First-principles data

* bare (100) surface of TiN, ordered monolayer of the alcohol C4H10O (R-OH → RO* + ½ H2, R = butyl), 3.2 molecules/nm², 2 per cell: r2SCAN+rVV10 on rev-vdW-DF2 geometries (remark: not checked against measurements) reaction energy per molecule relative to the uncoated surface and gas-phase molecules (negative = favorable) -1.82 eV, work function of the bare surface 2.79 eV
* the reaction Co(tmeda)Cl2* → Co(CH3N(CH2)CH2CH2N(CH3)CH3)Cl2* + H* on Co/Si-terminated CoSi2(110), tmeda: tetramethylethylenediamine: r2SCAN+rVV10//rev-vdW-DF2 (remark: this method puts whole depositions too far uphill) reaction energy at infinite separation of the adsorbed species -0.65 eV
* 3C-carborundum, Si-site Fe, 3C polytype, charge +2, spin 1, about Td symmetry, nucleus: Si with 4 C at 1.87 to 1.92 Å, 3.11 Å from the atom with the most spin, mean of 12 alike: PBEsol on HSE06 geometries (remark: may be spin-contaminated) atomic spin population (Voronoi partitioning) 0.013 electrons
* a-InZnO (In:Zn = 1:2), In atom (bonded to 6 O; 2.85 Å from the defect) at interstitial H (charge -1; as a hydroxyl; nearest metals In at 2.5 Å, In at 2.6 Å, In at 2.8 Å, In at 2.9 Å and In at 3.3 Å): r²SCAN (remark: such values missed their lab check, which had only other elements; a learned potential made the glass; metals trap two of the electrons, and in HSE06 such forms are almost never as stable as charge +1; includes a lasting rearrangement of the glass) QCC C_Q for In-115 -148 MHz, η (EFG) 0.76
* a single Mn adatom on Ta(110) under 3% of biaxial compression: r2SCAN+rVV10 (remark: this method missed its lab check on metal adatoms) adsorption energy relative to the free atom (negative = bound) -3.481 eV
* amorphous In-Ga-Zn oxide (In:Ga:Zn = 1:4:1), O atom (bonded to 2 Ga and 1 Zn at 1.83 to 1.88 Å), defect-free, quenched sample 4: HSE06 on r2SCAN geometries (remark: such values missed their lab check; a learned potential made the glass) C_Q (e²qQ/h) of ¹⁷O 5.07 MHz
* initially bare amorphous Al2O3, after adsorbing 14.4 HCl per nm², 1.11 nm² cell: r2SCAN+rVV10 (remark: a rebuilt layer, which a real surface needn't reach; one patch of a glass that a learned potential made) change in the vacuum level from the unmodified surface, with potentials aligned deep in the slab 1.70 eV
* otherwise clean GaSb(110), reaction PH2* → PH* + H* (decomposition of an adsorbed fragment; the group's H moves to a surface Sb atom that is three or more bonds from its site, and its P atom bonds to a surface Ga atom that is two bonds from its site) at two bonded surface atoms (Ga-PH2 and Sb-H), 1.58 nm² cell: r2SCAN+rVV10 (remark: the surface rearranged as it relaxed) transition-state interatomic distance of the H–Sb bond made in the reaction 1.80 Å, transition-state interatomic distance of the P–Ga bond made in the reaction 2.31 Å, d(P–H) at the TS (bond cleaved) 2.12 Å, lower bound on ν‡ (imaginary mode, absolute value) 431 1/cm
* SiO2 on Si0.5Ge0.5(001) strained to Si, Si dangling bond (backed by two Si and one Ge, a centre of the Pb family) near the interface, 0.9 Å into the Si0.5Ge0.5 from interface 1, total charge -1, reaction: Si-H + H in a bond of the channel → bare Si + H2: HSE06 (remark: one path at one site in one model; the bonds that change differ from those named; the products have a lower arrangement; this method missed its lab check) energy of the final state relative to the neutral dangling bond alone, H2 in the gas and an electron at the conduction edge of Si0.5Ge0.5 -0.16 eV
* 3-atom Ir cluster on hydroxylated monoclinic HfO2(-111), with 2.3 terminal OH and 2.3 bridging OH per nm², energetically lowest form found, including reactive binding to the surface: PBEsol (remark: the same calculation in r2SCAN+rVV10 missed its lab check; it reacts with the surface, and a lower structure may well be missing) binding energy per atom relative to isolated adatoms (positive = bound) 0.87 eV
* Ru at the coincidence interface of Cu(111) with W(110), one solute atom per 1.11 nm², matched at 10:8 surface cells, rotated by 5.3°, W strained by -0.3% and -2.3%: RPBE (remark: not checked against measurements; an idealized interface, with no sites tried inside the W) E_seg,min (from a bulk Cu substitutional site, negative if bound) -1.00 eV
* transition state 2 of the aqueous H3O⁺ acid hydrolysis cleaving In-As in In(OH)2(H2O)-AsH2, a cluster representing InAs, 4 further explicit waters, etchant at 1 mol/L, hydrolysis; at this point: In-As breaks: B3LYP-D4/C-PCM interatomic distance r(In-As) for the bond to the departing group 3.280 Å, magnitude of the imaginary vibrational frequency 41 1/cm
* reaction Ni(O2CH)2(g) + e⁻ → Ni(O2CH)⁺(g) + O2CH(g) + 2e⁻: CCSD(T)//ωB97X-D3(BJ) (remark: not checked against measurements; a ground state's spin is unsure) thermodynamic energy threshold E_thr at 0 K 12.77 eV
* (111)-oriented bixbyite Y2O3 with a clean surface, ligand transfer O* + MoF6 → O-MoF5* + F*, which hands F to a top Y atom (originally bonded to 5 O), 1.94 nm² supercell: HSE06-D3(BJ)//r2SCAN+rVV10 (remark: not checked against measurements; a higher saddle may lie on the way; the barrier may be largely the molecule's release from another site) forward activation barrier starting from the adsorbed reactant 0.59 eV, transition state energy with respect to the separated reactants -2.72 eV
* Ru(10-10) whose terrace holds 4.4 F atoms per nm², etch step *RuO3 + *F → RuO3F(g) (the Ru is an adatom, and takes F from the terrace), 0.92 nm² supercell: transition-state theory on rev-vdW-DF2//r2SCAN+rVV10 (remark: not checked against measurements; its electronic state is in doubt; r2SCAN+rVV10's magnetism here may be an artefact; the products lie above the transition state; the saddle may be that of another motion) log10 of the rate constant for crossing the barrier (in s⁻¹) at 25 °C 9.6, log10 of the rate constant for crossing the barrier (in s⁻¹) at 250 °C 10.9, log10 of the rate constant for crossing the barrier (in s⁻¹) at 600 °C 11.6
* diamond cubic Si (space group Fd-3m), Sb on Si's site next to Te on Si's site, charge 0, spin 1/2, about C3v symmetry, nucleus: Si with 4 Si at 2.34 to 2.36 Å, 5.75 Å from the atom with the most spin, mean of 3 alike: DD-PBE0 on HSE06 geometries (remark: the cell is far too small for this state; the isotropic part lacks core polarization) ²⁹Si a_iso -21.4 MHz, anisotropic part b of the silicon-29 hyperfine interaction (where A∥ = a + 2b) -0.34 MHz